Calculations on Zr2Cu on AlGaAs2(110) with r2SCAN yield an interfacial energy γ of -0.61 J m-2.